DFT results

[DFT (r2SCAN)] tetragonal Ni3Ta2(1 0 0) surface [No. 129], 7.8 Å thick: work function = 4.1 eV
[hybrid DFT (HSE06)] orthorhombic Zr3HfN2(0 1 0) surface [No. 38], 3.8 Å thick: work function = 3.5 eV
[r²SCAN+SOC] monoclinic Sc3AsTe(1 0 0) surface [No. 11], 19.2 Å thick: work function = 2.7 eV
[DFT (PBEsol)] Ti2O3, (11-20)-oriented slab, ≈8 Å thick, O → S substitution at the outermost O sites: work function = 5.0 eV
[DFT (PBEsol)] monoclinic Ta2TiSe4(1 1 0) surface [No. 12], 13.1 Å thick: work function = 4.4 eV
[DFT (PBEsol)] LaBr2, Cl substituting for Br in a sheet, 1 in 24: work function = 4.0 eV
[DFT (r2SCAN)] Sc5SiS4 [I4/m], (110) surface, 11.6 Å film: work function = 2.7 eV
[r²SCAN+rVV10] tetragonal AlPt2Co3(1 1 0) surface [No. 123], 7.6 Å thick: work function = 4.8 eV
[HISS] LaPdZn2Si [Imm2], (100) surface, 8.5 Å film: work function = 3.3 eV
[hybrid DFT (HSE06)] monoclinic SnWS2Se2 [No. 8], 2D form, 1-layer slab (remark: doubtful): work function = 5.9 eV
[DFT (LDA)] TcK2Cl6, (111)-oriented slab, ≈11 Å thick, K → Cs substitution at the outermost K sites: work function = 5.0 eV
[DFT (LDA)] Sb4Se3Te3 [Immm], (010) surface, 9.1 Å film: work function = 4.5 eV
[DFT (PBEsol)] Fe3Co2Ni [P4mm], (110) surface, 5.2 Å film: work function = 4.8 eV
[DFT (PBEsol)] Pt3SeS5, Al substituting for Pt (next to 6 S) in a sheet, 1 in 9 (remark: doubtful): work function = 6.1 eV
[DFT (r2SCAN)] tetragonal CoFeTa4(1 0 0) surface [No. 97], 9.0 Å thick: work function = 3.5 eV
[DFT (PBEsol)] hexagonal AgGdMg(10-10) surface [No. 189], 6.6 Å thick (remark: not the ground state; doubtful: the cell's symmetry or starting geometry may have kept it from a lower structure): work function = 3.2 eV
[MVS] HfGaAl [P4/nmm], (001) surface, 20.9 Å film: work function = 4.1 eV
[HSE03] orthorhombic PtScGe(0 0 1) surface [No. 62], 7.4 Å thick: work function = 3.5 eV
[DFT (r2SCAN)] monoclinic Ca2Sr5(0 0 1) surface [No. 15], 10.6 Å thick: work function = 2.6 eV
[DFT (r2SCAN)] hexagonal Zn6HfSc2(10-10) surface [No. 191], 12.9 Å thick: work function = 4.3 eV
[DFT (PBEsol)] orthorhombic GaIrSc(1 0 0) surface [No. 62], 12.6 Å thick: work function = 3.2 eV
[DFT (PBEsol)] tetragonal Ag4HfMg5(1 1 0) surface [No. 123], 8.9 Å thick: work function = 3.9 eV
[WC] TaRu, (010) film, about 10 Å thick, with Cu for the outermost Ru: work function = 4.6 eV
[DFT (LDA)] IrCu, (100) film, about 11 Å thick ({111} on the underlying cubic axes), with Al for the outermost Cu: work function = 5.1 eV
[GAM] monoclinic CoSc2SiGe(0 1 0) surface [No. 12], 7.8 Å thick: work function = 3.8 eV
[hybrid DFT (HSE06)] tetragonal In4Pt(1 0 1) surface [No. 125], 8.5 Å thick: work function = 4.2 eV
[hybrid DFT (HSE06)] monoclinic V6C5(1 1 0) surface [No. 12], 12.5 Å thick: work function = 3.3 eV
[DFT (PBEsol)] Ba2Au6AgZn [C2/m], (010) surface, 10.3 Å film: work function = 4.1 eV
[AM05] Bi3Mn2, (0001)-oriented slab, film thickness ~9 Å: work function = 3.5 eV
[DFT (r2SCAN)] monoclinic Si2C(1 1 0) surface [No. 10], 7.7 Å thick: work function = 4.5 eV
[PBEsol+D3(BJ)] orthorhombic Mg5Sb(1 0 0) surface [No. 65], 11.1 Å thick: work function = 3.7 eV
[mTASK] tetragonal AgZrHfMg(1 1 0) surface [No. 99], 4.5 Å thick: work function = 2.8 eV